formula, space group, case, theory, remark, result
Hf2Si (dihafnium silicide), "I4/mcm, No. 140", "Sn replacing Si, 1 out of 8", HSE06, -, density of states within about 0.4 eV of the Fermi level 0.302 states/eV per atom
Zn2AlTe4, P-42m, -, LDA, -, density of states within about 0.4 eV of the Fermi level 0.554 states/eV per atom
Sn3Ge2Si7, Cm, "neutral Si vacancy (site 3 of 7), 36-atom cell", AM05, -, density of states within about 0.4 eV of the Fermi level 0.125 states/eV per atom
TiFe2Al, "Fm-3m, No. 225", "neutral antisite Al on the Fe sublattice, simulation box of 32 atoms", GGA-PBEsol, -, density of states within about 0.4 eV of the Fermi level 0.917 states/eV per atom; spin polarisation near the Fermi level -33.40 %; net spin moment of the cell 4.383 μB; largest spin moment on one atom 0.632 μB
Ru2IrCuAl4, "P4/mmm, No. 123", -, LDA, -, density of states within about 0.4 eV of the Fermi level 0.326 states/eV per atom
Ti5Cu3Al2, "P3m1, No. 156", "neutral Cu vacancy (site 3 of 3), simulation box of 40 atoms", GGA-PBEsol, -, density of states within about 0.4 eV of the Fermi level 0.881 states/eV per atom
Ti5Ru8Al3, "P2/m, No. 10", "Cd replacing Al (site 2 of 2), 1 out of 6", optB88-vdW, -, density of states within about 0.4 eV of the Fermi level 0.485 states/eV per atom
Mn2PtCu, "F222, No. 22", -, SOGGA11, not the ground state, density of states within about 0.4 eV of the Fermi level 0.725 states/eV per atom; spin polarisation near the Fermi level -17.30 %; largest spin moment on one atom 3.634 μB